Calculated properties

| formula | space group | theory | result |
|---|---|---|---|
| tetragonal Sr5Mg4In | P4/mmm, #123 | r²SCAN | ΔHf -0.1 eV per atom |
| monoclinic AgTiF5 | C2/c, #15 | HSE06 | calculated E_gap 3.4 eV |